DFT results

compound & case & method & remark & result \\
\hline
Si–N bond cleavage in Si(CH$_{3}$)(NH$_{2}$)$_{2}$-NHSiH$_{3}$ (SiCN cluster model) by two HF molecules in aqueous solution & 3 additional explicit water molecules, 1 M preassociated etchant, associative pathway & LC-ωPBE-D3(BJ)/SMD//B3LYP-D4 & this method missed its lab check; probably overstates the barrier, as another protonated group would leave first; ωB97M-V's Si-N barriers are far below those from measured etch rates & Gibbs free energy barrier at 25 °C (largest rise from the reactants or any preceding minimum) 47.1 kJ/mol; base-10 logarithm of the per-bond Eyring rate in s⁻¹ at 25 °C and a pre-associated etchant concentration of 1 mol L⁻¹ 4.5 \\
the aqueous cleavage of the Si-C bond of Si(OSiH3)2(OH)-CH3 (a cluster model of a low-k organosilicate) by NH2O⁻ & 3 further explicit waters, etchant at 1 mol/L, an alternative to the lowest path found, associative path & PBE0-D3(BJ)/SMD//B3LYP-D4 & this method missed its lab check & Gibbs free energy barrier at 25 °C (largest rise from the reactants or any preceding minimum) 156.3 kJ/mol \\
reaction of Ti(OH)F$_{2}$–OTi(OH)$_{3}$ (model compound for TiO$_{2}$) with HF and the H$_{3}$O⁺ ion that cleaves the Ti–O linkage in water & pathway with the new ligand coordinating to the metal first, 3 additional explicit waters, preformed etchant complex at 1 mol/L & PBE0-D3(BJ)/SMD//B3LYP-D4 & this method missed its lab check; the metal has fewer neighbors than in many solids, so may react far more easily than its film; the metal may hold too few waters; ωB97M-V's barriers on metals are below measured ones; forms with a further bridge, which can be much lower, were left out & Gibbs free energy barrier at 25 °C (largest rise from the reactants or any preceding minimum) 53.6 kJ/mol; base-10 logarithm of the per-bond Eyring rate in s⁻¹ at 25 °C and a pre-associated etchant concentration of 1 mol L⁻¹ 3.4 \\
oxidation of the Si-H bond in the SiGe cluster model SiH(GeH$_{3}$)(OH)-H by aqueous peracetic acid & multistep oxidation in 1 M etchant with 3 extra explicit solvent waters & ωB97M-V/SMD//B3LYP-D4 & this method missed its lab check & Gibbs free energy barrier at 25 °C (largest rise from the reactants or any preceding minimum) 105.9 kJ/mol; log₁₀(k$_{TST}$/s⁻¹) per bond (25 °C, [etchant] = 1 M) -5.8; common logarithm of the per-bond second-order rate constant k$_{2}$ in L mol⁻¹ s⁻¹ (Eyring theory, 25 °C, infinite dilution) -5.8 \\
the aqueous oxidation of the Si-Si bond of SiH(OH)2-SiH3 (a cluster model of silicon) by H2O2 with HF & 3 further explicit waters, etchant at 1 mol/L, its parts already together, multistep oxidation & ωB97M-V/SMD//B3LYP-D4 & this method missed its lab check & Gibbs free energy barrier at 25 °C (largest rise from the reactants or any preceding minimum) 91.6 kJ/mol; base-10 logarithm of the per-bond Eyring rate in s⁻¹ at 25 °C and a pre-associated etchant concentration of 1 mol L⁻¹ -3.3 \\
GeH$_{2}$(OH)-GeH$_{3}$ germanium cluster model with its Ge-Ge bond oxidized by H$_{2}$O$_{2}$ and NH$_{3}$ in aqueous solution & one-step oxidation mechanism, with 3 additional explicit waters, etchant as a preformed complex at 1 M & ωB97M-V/SMD//B3LYP-D4 & this method missed its lab check; ωB97M-V's barriers for Ge and SiGe are far above those from measured etch rates & Gibbs free energy barrier at 25 °C (largest rise from the reactants or any preceding minimum) 114.0 kJ/mol; base-10 logarithm of the per-bond Eyring rate in s⁻¹ at 25 °C and a pre-associated etchant concentration of 1 mol L⁻¹ -7.2 \\
the aqueous cleavage of the Ge-N bond of GeF3-NHGe(OH)3 (a cluster model of the oxidised surface of a nitride of Ge) by HF with H3O⁺ & 3 further explicit waters, etchant at 1 mol/L, its parts already together, associative path & PBE0-D3(BJ)/SMD//B3LYP-D4 & this method missed its lab check; rough, as its top isn't a saddle & Gibbs free energy barrier at 25 °C (largest rise from the reactants or any preceding minimum) 43.3 kJ/mol; base-10 logarithm of the per-bond Eyring rate in s⁻¹ at 25 °C and a pre-associated etchant concentration of 1 mol L⁻¹ 5.2 \\
reaction SiH$_{2}$(SiH$_{3}$)-SiH$_{3}$ + H2O (Si-Si cleavage, aqueous, Si cluster model) & in neat water with 2 additional explicit waters, direct route without adduct formation & PBE0-D3(BJ)/SMD//B3LYP-D4 & this method missed its lab check & Gibbs free energy barrier at 25 °C (largest rise from the reactants or any preceding minimum) 146.0 kJ/mol; lg(k/s⁻¹) per bond from Eyring theory in pure H2O at 25 °C -12.8 \\
Si–Si bond-breaking reaction of NH$_{4}$⁺/F⁻ with SiH$_{2}$(OH)-SiH$_{3}$, a cluster model for silicon, in water & 3 additional explicit water molecules, 1 M preassociated etchant, associative pathway & ωB97M-V/C-PCM//B3LYP-D4 & this method missed its lab check & Gibbs free energy barrier at 25 °C (largest rise from the reactants or any preceding minimum) 53.3 kJ/mol; base-10 logarithm of the per-bond Eyring rate in s⁻¹ at 25 °C and a pre-associated etchant concentration of 1 mol L⁻¹ 3.5 \\
aqueous hydrolysis of the Si–O bond in the Ti silicate model cluster SiF$_{3}$-OTi(OH)$_{3}$ with the assistance of H$_{3}$PO$_{4}$ & associative attack at 1 molar etchant, with 3 more water molecules included explicitly & PBE0-D3(BJ)/SMD//B3LYP-D4 & this method missed its lab check; the metal has fewer neighbors than in many solids, so may react far more easily than its film; the metal may hold too few waters; forms with a further bridge, which can be much lower, were left out & overall free-energy barrier ΔG‡ (25 °C, largest climb from the reactants or any earlier minimum, even an off-pathway one) 59.8 kJ/mol; log₁₀(k$_{TST}$/s⁻¹) per bond (25 °C, [etchant] = 1 M) 2.3 \\
Si-Si bond cleavage in SiH(SiH$_{3}$)$_{2}$-SiH$_{3}$ (a cluster model of silicon) by HF in aqueous solution & etchant 1 mol dm⁻³, 1 additional explicit solvent water, associative mechanism & LC-ωPBE-D3(BJ)/SMD//B3LYP-D4 & this method missed its lab check & Gibbs free energy barrier at 25 °C (largest rise from the reactants or any preceding minimum) 176.0 kJ/mol; log₁₀(k$_{TST}$/s⁻¹) per bond (25 °C, [etchant] = 1 M) -18.0 \\
HF$_{2}$⁻ attack on Si(OH)$_{3}$-OH in aqueous solution with Si–O bond cleavage & associative attack at 1 molar etchant, with 4 more water molecules included explicitly & ωB97M-V/C-PCM//B3LYP-D4 & this method missed its lab check & Gibbs free energy barrier at 25 °C (largest rise from the reactants or any preceding minimum) 54.4 kJ/mol; log₁₀(k$_{TST}$/s⁻¹) per bond (25 °C, [etchant] = 1 M) 3.3 \\
the aqueous cleavage of the Si-O bond of SiF3-OAl(OH)2(H2O) (a cluster model of a silicate of Al) by water & 3 further explicit waters, in pure water, associative path & PBE0-D3(BJ)/SMD//B3LYP-D4 & this method missed its lab check; the metal has fewer neighbors than in many solids, so may react far more easily than its film; the metal may hold too few waters; forms with a further bridge, which can be much lower, were left out & Gibbs free energy barrier at 25 °C (largest rise from the reactants or any preceding minimum) 45.1 kJ/mol; lg(k/s⁻¹) per bond from Eyring theory in pure H2O at 25 °C 4.9 \\
HF$_{2}$⁻-driven scission of the Ge–O bond of Ge(GeH$_{3}$)$_{2}$(OH)–OGeH$_{3}$, a cluster model of native germanium oxide, in aqueous solution & associative attack at 1 molar etchant, with 3 more water molecules included explicitly & ωB97M-V/SMD//B3LYP-D4 & this method missed its lab check & Gibbs free energy barrier at 25 °C (largest rise from the reactants or any preceding minimum) 41.7 kJ/mol; log₁₀(k$_{TST}$/s⁻¹) per bond (25 °C, [etchant] = 1 M) 5.5; common logarithm of the per-bond second-order rate constant k$_{2}$ in L mol⁻¹ s⁻¹ (Eyring theory, 25 °C, infinite dilution) 5.5 \\
Zr–O bond cleavage in Zr(OH)$_{3}$-OZr(OH)$_{3}$ (a cluster model of ZrO$_{2}$) by HF in aqueous solution & 4 additional explicit waters, etchant concentration 1 mol/L, via initial coordination of the entering group to the metal & ωB97M-V/C-PCM//B3LYP-D4 & this method missed its lab check; the metal has fewer neighbors than in many solids, so may react far more easily than its film; the metal may hold too few waters; ωB97M-V's barriers on metals are below measured ones; forms with a further bridge, which can be much lower, were left out & Gibbs free energy barrier at 25 °C (largest rise from the reactants or any preceding minimum) 67.3 kJ/mol; log₁₀(k$_{TST}$/s⁻¹) per bond (25 °C, [etchant] = 1 M) 1.0 \\
solution-phase oxidation of the Si-Si linkage of Si(OH)$_{3}$-Si(GeH$_{3}$)$_{3}$ (a molecular cluster representing SiGe) by HO$_{2}$⁻ in water & multistep oxidation in 1 M etchant with 3 extra explicit solvent waters & r2SCAN-D4/SMD//B3LYP-D4 & this method missed its lab check & Gibbs free energy barrier at 25 °C (largest rise from the reactants or any preceding minimum) 44.2 kJ/mol; log₁₀(k$_{TST}$/s⁻¹) per bond (25 °C, [etchant] = 1 M) 5.0 \\
the aqueous oxidation of the Si-H bond of Si(SiH3)(NH2)(OH)-H (a cluster model of silicon with nitrogen) by HO2⁻ & 3 further explicit waters, etchant at 1 mol/L, multistep oxidation & ωB97M-V/SMD//B3LYP-D4 & this method missed its lab check; probably overstates the barrier, as another protonated group would leave first; B3LYP-D4 and ωB97M-V disagree, so the saddle may be misplaced; probably too high, as this functional overestimates saddles with a long O-O bond & overall free-energy barrier ΔG‡ (25 °C, largest climb from the reactants or any earlier minimum, even an off-pathway one) 65.2 kJ/mol; log₁₀(k$_{TST}$/s⁻¹) per bond (25 °C, [etchant] = 1 M) 1.4 \\
splitting of the BF$_{2}$-OSi(OH)$_{3}$ cluster (borosilicate glass model) at its B-O linkage by F⁻ in aqueous medium & associative attack at 1 molar etchant, with 3 more water molecules included explicitly & PBE0-D3(BJ)/SMD//B3LYP-D4 & this method missed its lab check; the vibrations don't confirm a saddle & overall free-energy barrier ΔG‡ (25 °C, largest climb from the reactants or any earlier minimum, even an off-pathway one) 94.1 kJ/mol; log₁₀(k$_{TST}$/s⁻¹) per bond (25 °C, [etchant] = 1 M) -3.7 \\
reaction of SiH(GeH$_{3}$)$_{2}$–GeH$_{3}$ (model compound for SiGe) with HF and the H$_{3}$O⁺ ion that cleaves the Si–Ge linkage in water & microsolvated by 3 additional H2O, c(preassociated etchant) = 1 mol/L, direct path without an adduct & ωB97M-V/SMD//B3LYP-D4 & this method missed its lab check; a lower path may exist; ωB97M-V's barriers for Ge and SiGe are far above those from measured etch rates & Gibbs free energy barrier at 25 °C (largest rise from the reactants or any preceding minimum) 133.3 kJ/mol; base-10 logarithm of the per-bond Eyring rate in s⁻¹ at 25 °C and a pre-associated etchant concentration of 1 mol L⁻¹ -10.6 \\
Si(SiH$_{3}$)$_{3}$-Cl + OH⁻ (Si-Cl cleavage in water, cluster model of halogen-etched Si) & associative attack at 1 molar etchant, with 4 more water molecules included explicitly & LC-ωPBE-D3(BJ)/SMD//B3LYP-D4 & this method missed its lab check; rough, as its top isn't a saddle & Gibbs free energy barrier at 25 °C (largest rise from the reactants or any preceding minimum) 33.3 kJ/mol; log₁₀(k$_{TST}$/s⁻¹) per bond (25 °C, [etchant] = 1 M) 7.0 \\
SiH-CH$_{2}$ at a corner of Si$_{4}$(CH$_{2}$)$_{6}$ (other corners bearing H, cluster model of SiC) + OH⁻ in water, Si-C bond cleavage & extra explicit waters: 3, etchant: 1 M, mechanism: direct (no adduct), path: alternative to the lowest found & ωB97M-V/SMD//B3LYP-D4 & this method missed its lab check & Gibbs free energy barrier at 25 °C (largest rise from the reactants or any preceding minimum) 135.1 kJ/mol \\
Ti–O bond cleavage in Ti(OH)$_{3}$-OTi(OH)$_{3}$ (a cluster model of TiO$_{2}$) by H$_{2}$PO$_{4}$⁻ in aqueous solution & 3 additional explicit waters, etchant concentration 1 mol/L, via initial coordination of the entering group to the metal & PBE0-D3(BJ)/SMD//B3LYP-D4 & this method missed its lab check; the metal has fewer neighbors than in many solids, so may react far more easily than its film; the metal may hold too few waters; ωB97M-V's barriers on metals are below measured ones; forms with a further bridge, which can be much lower, were left out & overall free-energy barrier ΔG‡ (25 °C, largest climb from the reactants or any earlier minimum, even an off-pathway one) 63.4 kJ/mol; log₁₀(k$_{TST}$/s⁻¹) per bond (25 °C, [etchant] = 1 M) 1.7 \\
aqueous etch step in which H$_{3}$PO$_{4}$ breaks the Si-N bond of SiF$_{2}$-NH in silicon nitride modeled as the ring cluster SiF$_{2}$NH(SiH$_{2}$NH)$_{3}$ & explicit solvation by 3 further H2O, 1 mol dm⁻³ etchant, associative mechanism as an alternative to the lowest route found & PBE0-D3(BJ)/SMD//B3LYP-D4 & this method missed its lab check; ωB97M-V's Si-N barriers are far below those from measured etch rates & Gibbs free energy barrier at 25 °C (largest rise from the reactants or any preceding minimum) 42.8 kJ/mol \\
cleavage of the Si–N bond of the silicon nitride cluster model Si(OH)$_{3}$-NHSiH$_{3}$ by HF in aqueous solution & no further explicit waters, etchant at 1 mol/L, associative path & LC-ωPBE-D3(BJ)/SMD//B3LYP-D4 & this method missed its lab check; ωB97M-V's Si-N barriers are far below those from measured etch rates & Gibbs free energy barrier at 25 °C (largest rise from the reactants or any preceding minimum) 49.3 kJ/mol; log₁₀(k$_{TST}$/s⁻¹) per bond (25 °C, [etchant] = 1 M) 4.2 \\
hydrolysis of the Ge–O bond of Ge(OH)$_{3}$-OSiH$_{3}$ (a cluster model of SiGe oxide) in aqueous solution & +2 explicit H2O, pure H2O, associative & LC-ωPBE-D3(BJ)/SMD//B3LYP-D4 & this method missed its lab check & Gibbs free energy barrier at 25 °C (largest rise from the reactants or any preceding minimum) 64.5 kJ/mol; lg(k/s⁻¹) per bond from Eyring theory in pure H2O at 25 °C 1.5 \\
oxidation of Si(SiH$_{3}$)$_{2}$F-SiH$_{3}$ (a cluster analogue of silicon) at its Si-Si linkage by H$_{2}$O$_{2}$ plus HF in aqueous media & 3 additional explicit water molecules, 1 M preassociated etchant, stepwise oxidation & LC-ωPBE-D3(BJ)/SMD//B3LYP-D4 & this method missed its lab check & Gibbs free energy barrier at 25 °C (largest rise from the reactants or any preceding minimum) 106.2 kJ/mol; base-10 logarithm of the per-bond Eyring rate in s⁻¹ at 25 °C and a pre-associated etchant concentration of 1 mol L⁻¹ -5.8 \\
Si-O bond cleavage in the borosilicate glass cluster model Si(OH)$_{3}$-OB(OH)$_{2}$ by two HF molecules in aqueous solution & 3 additional explicit water molecules, 1 M preassociated etchant, associative pathway & ωB97M-V/SMD//B3LYP-D4 & this method missed its lab check & Gibbs free energy barrier at 25 °C (largest rise from the reactants or any preceding minimum) 58.3 kJ/mol; base-10 logarithm of the per-bond Eyring rate in s⁻¹ at 25 °C and a pre-associated etchant concentration of 1 mol L⁻¹ 2.6 \\
the aqueous cleavage of the Si-N bond of Si(OSiH3)(NH2)2-NHSiH3 (a cluster model of silicon oxynitride) by two HF & 3 further explicit waters, etchant at 1 mol/L, its parts already together, associative path & PBE0-D3(BJ)/SMD//B3LYP-D4 & this method missed its lab check; probably overstates the barrier, as another protonated group would leave first; another path, with a much lower barrier, may be taken instead; ωB97M-V's Si-N barriers are far below those from measured etch rates & Gibbs free energy barrier at 25 °C (largest rise from the reactants or any preceding minimum) 25.3 kJ/mol; base-10 logarithm of the per-bond Eyring rate in s⁻¹ at 25 °C and a pre-associated etchant concentration of 1 mol L⁻¹ 8.4 \\
Si(OH)$_{3}$–CH$_{3}$ + HF (aqueous Si–C cleavage, low-k organosilicate cluster model) & no further explicit waters, etchant at 1 mol/L, an alternative to the lowest path found, direct path with no adduct & PBE0-D3(BJ)/SMD//B3LYP-D4 & this method missed its lab check & Gibbs free energy barrier at 25 °C (largest rise from the reactants or any preceding minimum) 163.3 kJ/mol \\
rupture of the Si–N linkage upon H$_{2}$F$_{3}$⁻ attack on Si(NH$_{2}$)(OH)$_{2}$–N(SiH$_{3}$)$_{2}$ (a molecular model of silicon nitride) in aqueous media & associative attack at 1 molar etchant, with 3 more water molecules included explicitly & ωB97M-V/C-PCM//B3LYP-D4 & this method missed its lab check; probably overstates the barrier, as another protonated group would leave first; ωB97M-V's Si-N barriers are far below those from measured etch rates & overall free-energy barrier ΔG‡ (25 °C, largest climb from the reactants or any earlier minimum, even an off-pathway one) 32.1 kJ/mol; log₁₀(k$_{TST}$/s⁻¹) per bond (25 °C, [etchant] = 1 M) 7.2 \\
aqueous cleavage of the Sn-O bond of Sn(OH)$_{3}$-OZn(OH)(H$_{2}$O)$_{2}$ (a cluster model of an oxide of In, Ga, Zn or Sn, such as IGZO or ITO) by HF & 3 additional explicit waters, etchant concentration 1 mol/L, via initial coordination of the entering group to the metal & LC-ωPBE-D3(BJ)/SMD//B3LYP-D4 & this method missed its lab check; the metal has fewer neighbors than in many solids, so may react far more easily than its film; the metal may hold too few waters; ωB97M-V's barriers on metals are below measured ones; forms with a further bridge, which can be much lower, were left out & Gibbs free energy barrier at 25 °C (largest rise from the reactants or any preceding minimum) 63.1 kJ/mol; log₁₀(k$_{TST}$/s⁻¹) per bond (25 °C, [etchant] = 1 M) 1.7 \\
OH⁻ attack on the Si-O bond of Si(OH)$_{2}$F-OH in water & associative attack at 1 molar etchant, with 3 more water molecules included explicitly & LC-ωPBE-D3(BJ)/SMD//B3LYP-D4 & this method missed its lab check & Gibbs free energy barrier at 25 °C (largest rise from the reactants or any preceding minimum) 51.1 kJ/mol; log₁₀(k$_{TST}$/s⁻¹) per bond (25 °C, [etchant] = 1 M) 3.8 \\